First-principles data

When SrCaHf2N4 (No. 99) is calculated with DFT (PBEsol), the frequency of the lowest Γ-point optical mode (negative values denote imaginary frequencies) is -74.76 cm-1, the relative permittivity εr (electronic contribution, averaged over directions) is 6.830, the polarization-averaged long-wavelength refractive index is 2.613 and the linear birefringence (e-ray index minus o-ray index) is 0.012.
We ran hybrid DFT (HSE06) on wolframite NiWO4 (under biaxial strain of -3% in the (100) plane) (remark: not the ground state) and found that its magnetic moment per atom is 0.33 Bohr magnetons per atom.